ZrHfBa₂Te₆ (P3̄m1) / PBE / formation energy from the elements: -1.16 eV/atom